PBEsol run on TaTiSb [P4/nmm] finished: formation energy = -0.12 eV per atom
PBEsol run on Cd₃S₂Se [R3m, No. 160] finished: frequency of the lowest Γ-point optical mode (negative values denote imaginary frequencies) = 33.35 cm⁻¹
rSCAN run on HfMoZrCN₂ [Cmcm, No. 63], at 8 GPa finished: DOS near E_F (about ±0.4 eV) = 0.514 states/eV per atom
MACE-MPA-0 (machine-learned potential) run on In2Ga2Al2SbAs5 [P1] finished: polycrystalline longitudinal sound velocity = 4.406 km s⁻¹, transverse elastic wave velocity in the polycrystal = 2.352 km s⁻¹, θ_D from elastic constants = 262.8 K
optPBE-vdW run on In₂S₂Te [I4₁md, No. 109] finished: CBM effective mass = 0.22 m0
PBEsol run on Na₃Sr₃P₂Sb [P6̄2m, No. 189] finished: θ_D from elastic constants = 308.9 K
HSE06 run on InAl₂As₃ [P3m1, No. 156] (remark: doubtful: it includes the strain energy of another functional's geometry) finished: formation energy = -0.53 eV per atom
PBEsol+U run on Sc₃ZnN [P6₃/m, No. 176] finished: DOS near E_F (about ±0.2 eV) = 0.601 states/eV per atom
vdW-DF-cx run on Li₂MgGa [Fm3̄m, No. 225] finished: formation energy = -0.21 eV per atom
r2SCAN+SOC run on W₄TiC₅ [Amm2, No. 38] finished: DOS near E_F (about ±0.2 eV) = 0.514 states/eV per atom
optB88-vdW run on LuAlCl₆ [C2, No. 5] (remark: doubtful: the pseudopotential, basis or grid may have caused an error) finished: frequency of the lowest Γ-point optical mode (negative values denote imaginary frequencies) = -29.99 cm⁻¹
Hartree-Fock run on Ga2S2Se [Cc], -3% biaxial strain in the (001) plane finished: strain energy E_s = 9.830 meV/atom, direction-averaged in-plane stress σ_ip (positive for tension) = -2.205 GPa
r2SCAN+rVV10 run on Ti2Ni [I4/mmm], +2.4% biaxial strain in the (001) plane, other dimensions held finished: DOS near E_F (about ±0.2 eV) = 0.722 states/eV per atom, Fermi velocity averaged over the Fermi surface = 3.657 10⁵ m/s, strain energy E_s = 17.28 meV/atom, direction-averaged in-plane stress σ_ip (positive for tension) = 7.707 GPa
r2SCAN run on Cu₂MnGeSe₃Te [Cm, No. 8] finished: total magnetic moment per atom = 0.62 Bohr magnetons per atom
EV93 run on cobalt metaphosphate [P3̄1m, No. 162] (remark: not the ground state) finished: total magnetic moment per atom = 0.33 Bohr magnetons per atom
PET-OMAD-S (machine-learned potential) run on NbAl [P2₁/m, No. 11] (remark: without LO-TO splitting) finished: highest-frequency Γ mode without LO–TO splitting = 373 cm⁻¹
r2SCAN run on Sc₂GaN₃ [Immm, No. 71] finished: formation energy = -1.49 eV per atom
PBEsol run on ZrNbV₂Ge₂ [P4mm, No. 99] (remark: without LO-TO splitting) finished: highest-frequency Γ mode without LO–TO splitting = 322 cm⁻¹
SevenNet-0 (machine-learned potential) run on AuAgF6 [P312] finished: average volume per atom = 15.0 Å³ per atom
PBEsol run on Al₃P₂As [I4̄m2, No. 119], +2% biaxial strain in the (001) plane finished: average volume per atom = 21.6 Å³ per atom
LDA run on W2AlRh [Pmm2] finished: formation energy = -0.09 eV per atom
GFN1-xTB (tight binding) run on ordered Sn₀.₁Ge₀.₃Si₀.₆ [Imm2, No. 44] finished: θ_D from elastic constants = 368.9 K
r2SCAN run on Cs₂AgCl₇ [I4/mmm, No. 139], +1.6% uniaxial strain along [001] finished: cell parameter a = 7.687 Å, c = 10.71 Å, volumetric mass density = 3.263 g/cc, average nearest-neighbor distance ⟨d_NN⟩ = 2.619 Å, shortest Cl–X distance (X in the first shell) = 2.298 Å, first-shell Cl bond distance (max.) = 2.324 Å
LDA run on SnMo₃Se₂Te₆ [P3m1, No. 156] finished: average volume per atom = 24.1 Å³ per atom